{"compound": "CHCHCHCHCHCH adsorbed on Ir(100)", "method": "rev-vdW-DF2", "shortest C–Ir bond length between adsorbate and surface [Å]": 2.04, "maximum C-C bond length within the adsorbate [Å]": 1.50}
{"compound": "Pt", "space_group": "Fm-3m", "system": "free-standing 1.13 nm thick (111) film, 5 atomic layers, with 7.5 F atoms/nm² adsorbed in an ordered layer on the top face, 300 K, current along [10-1]", "method": "DFT (PBEsol)", "remark": "not checked against measurements", "G_ball/W [G₀/nm]": 22.4, "Sharvin conductance per unit cross section GSh/A [×10¹⁵ S/m²]": 1.53, "per-area ballistic conductance ratio (G/A)/(G/A)_bulk": 0.718, "electrical conductivity normalized to the bulk value for the same constant relaxation time": 0.452, "fraction of the adsorbate-free film's ballistic conductance along the same lattice direction": 0.778}
{"compound": "one H2 molecule on pristine freestanding 1L 1H-WS2", "method": "RPBE-D3(0) on r²SCAN+rVV10 geometries", "remark": "r2SCAN+rVV10 missed its lab check on the few such cases measured; assumes that the spin changes freely; the gas bonds to the opening on its way, and may stay there; the molecule splits and forms again on the way; partly strain, at r2SCAN+rVV10's lattice constant", "Ea for membrane permeation (from the physisorbed state) [eV]": 5.35}
{"compound": "amorphous Hf0.5Zr0.5O2 on amorphous SiO2", "system": "Si atom (bonded to 3 O at 1.53 to 1.55 Å; 2.0 Å from the defect's centre; 3.5 Å into the amorphous SiO2 from the interface) at an O vacancy (charge +2; 3.1 Å into the amorphous SiO2 from the interface) in a stack", "method": "PBEsol ΔSCF on HSE06 geometries", "remark": "atoms' shifts narrowly missed their lab check; one small model of the interface; includes a wider rearrangement of the stack; a final state kept from drawing electrons into an empty level; the frozen core made Si's shifts 12% too large in test molecules", "ΔEB(Si 2p) referenced to the average line position inside the a-SiO2 layer without the defect [eV]": 2.01, "Si 2p core-level shift in the initial-state approximation, relative to the average for atoms inside the amorphous SiO2 in the absence of the defect [eV]": 2.17, "final-state contribution to the Si 2p core-level shift relative to the mean line inside defect-free amorphous SiO2 [eV]": -0.16}